Calculated properties

monoclinic gold(III) chloride (No. 14); DFT-r2SCAN; heat of formation -0.39 eV per atom [experiment: formation enthalpy -28.3 kcal/mol (298 K)]
orthorhombic Ag1 Cs2 F4 (No. 64); LAK; heat of formation -2.46 eV per atom